Simulation summary

hydroxylated α-Al2O3(0001) surface with 15.3 bridging OH groups per nm², W atom (in Cl4W; bonded to 4 Cl, and to O of the surface) of the adsorbed product of the step O-H* + WCl5 → O-WCl4* + HCl, coverage 0.73 per nm²
functional: PBEsol ΔSCF on r²SCAN+rVV10 geometries
remark: not checked against measurements; the product may have lower forms; less sure, as electrons probably drifted into a level that the hole pulls down; about the mean of a spin-split line; less sure for a transition metal in a compound
W 4f7/2 binding energy shift relative to W bonded to 6 F in gas-phase WF6: -6.41 eV

bare Ir(111), W atom (in Cl3W; bonded to 3 Cl, and to 4 Ir of the surface) of the adsorbed product of the step WCl4* → WCl3* + Cl* (earlier: WCl5 dissociates at its bond to Cl), coverage 0.98 per nm²
functional: r²SCAN ΔSCF on r²SCAN+rVV10 geometries
remark: not checked against measurements; the product may have lower forms; less sure for a transition metal in a compound
shift in W 4f7/2 core ionisation energy (binding energy plus adsorbate-free surface work function) relative to tungsten attached to 6 F in WF6 gas: -7.94 eV
tungsten 4f7/2 chemical shift (initial-state part, relative to tungsten bonded to 6 F in WF6 vapour, after adding the work function of the surface without adsorbates): -3.56 eV
final-state (FS) term of the W 4f7/2 CLS (ref. W bound to 6 F in WF6 gas, adsorbate-free surface WF added): -4.38 eV

clean W(110) surface, surface W atom (bonded to 10 W, and to 2 C of the adsorbate; 0.1 Å above the adsorbate-free surface's top heavy atom) beside intact adsorbed Ru(EtCp)2, coverage 0.88 per nm²
functional: PBEsol ΔSCF on r²SCAN+rVV10 geometries
remark: its lab check passed, but had no case like this; partly dissociated, with a bond stretched by over 18%
ΔBE(W 4f7/2) vs. the substrate peak: -0.20 eV

hydroxylated MgO(111) surface with 13.1 bridging OH groups per nm², W atom (in F5W; bonded to 5 F, and to O of the surface) of reacted WF6 (split into F5OW (with O from the slab, with no bond to the surface) and F (on Mg)), coverage 1.09 per nm²
functional: r²SCAN ΔSCF on r²SCAN+rVV10 geometries
remark: not checked against measurements; other products may be lower; less sure, as electrons probably drifted into a level that the hole pulls down; less sure for a transition metal in a compound
W 4f7/2 binding energy shift relative to W bonded to 6 F in gas-phase WF6: -5.97 eV
W 4f7/2 BE shift due to final-state effects, referenced to W with 6 bonded F neighbors in WF6 vapor: -1.11 eV